Simulation summary

Q: What does EAM (force field) give for Au3Ag5 (space group P2/m)?
A: The K_0 is 116 GPa.

Task: estimate the DFT (PBEsol) result for AuCsTeSe2 (space group C2/c).
Answer: effective mass of electrons 0.25 m₀

Task: estimate the HSE06+D3(BJ) result for GeSeTe (space group Immm).
Answer: N(E) within ~0.2 eV of E_F 0.128 states/eV per atom

Task: estimate the HSE06 hybrid DFT result for Al3Ga3In2As8 (space group P3m1) (-0.8% equibiaxial strain in (10-10)).
Answer: calculated lowest direct band-gap energy E_dir 1.179 eV

Q: What does MACE-MPA-0 (machine-learned potential) give for Al4Ag2PtIr (space group P4mm) (under uniaxial strain of +1.5% in the [100] direction)?
A: The atomic volume is 15.4 Å³ per atom.

Task: estimate the r2SCAN meta-GGA result for MnNaPO5 (space group P-1) (remark: doubtful).
Answer: effective mass of electrons 2.30 m₀

Q: What does DFT (PBEsol) give for VMo3WC5 (space group Amm2) (under uniaxial strain of +1% in the [001] direction)?
A: The N(E) within ~0.2 eV of E_F is 0.383 states/eV per atom, the elastic strain energy is 1.309 meV per atom and the uniaxial stress (tension positive) is 5.045 GPa.

Q: What does HSE06 hybrid DFT give for Pt2MoS6 (space group C2/m)?
A: The magnetic moment per atom is 0.22 Bohr magnetons per atom.

Task: estimate the MACE-MPA-0 (machine-learned potential) result for Sc3CuO (space group Cmcm) (at 6 GPa).
Answer: atomic volume 15.3 Å³ per atom

Q: What does r2SCAN meta-GGA give for SnSrAg2Se4 (space group I-42m)?
A: The N(E) within ~0.2 eV of E_F is 0.018 states/eV per atom.

Q: What does LAK give for Rb2CaBr4 (space group I4/mmm)?
A: The effective mass of electrons is 0.40 m₀.

Task: estimate the r2SCAN meta-GGA result for Pb7Se3Te4 (space group R-3m) (remark: doubtful).
Answer: hole effective mass (harmonic mean over directions) 0.137 m₀